Simulation summary

formula; symmetry; system; functional; result
Bi1 In1 Sn1(11-20) surface; P3m1; thickness t = 6.8 Å; r2SCAN; "average nearest-neighbour interatomic distance 3.086 Å; extent of the slab's atomic coordinates along the surface normal 5.261 Å; smallest interatomic separation 2.993 Å"
MgTaIr2; P4/mmm; (110) surface, 6.3 Å film; PBEsol; E_surf 2.4 J/m^2